{"formula": "ordered inverse spinel Mg2TiO4", "case": "Mg self-interstitial", "xc": "HSE06 hybrid DFT", "remark": "further charges may be stable", "ε(2+/+) − E_v [eV]": 4.20, "E_c − ε(2+/+) [eV]": 1.03}